Simulation summary

crystal	space group	system	functional	remark	energy relative to the pyrite structure [meV/atom]
cubic SnTe$_2$	Pa$\bar{3}$	started as Pbca	HSE06	doubtful: it includes the strain energy of another functional's geometry	0.010